DFT results

Q: What does HSE06 give for the random-alloy phase of AgInSe<sub>1.25</sub>Te<sub>0.75</sub> [I-42d]?
A: The calculated gap bowing is 0.29 eV.

Q: What does HSE06 give for the random-alloy phase of PbSe<sub>0.257</sub>Te<sub>0.743</sub> [Fm-3m]?
A: The calculated gap bowing is 0.21 eV.

Task: estimate the HSE06 result for the random-alloy phase of PbSe<sub>0.743</sub>Te<sub>0.257</sub> [Fm-3m].
Answer: calculated gap bowing 0.15 eV

Q: What does HSE06 give for a random alloy of IrAs1.5Sb1.5 [Im-3]?
A: The calculated gap bowing is 1.12 eV.